Calculated properties

Q: What does DFT (PBE) give for a (10-10) slab of Mg-In compound MgIn5 (approximately 10 Å in thickness, {11-20}-oriented with respect to the parent hexagonal axes)?
A: The calculated energy gap is 0.00 eV.

Q: What does hybrid DFT (HSE06) give for In4AsPO10 (space group P1, no. 1)?
A: The calculated energy gap is 2.76 eV.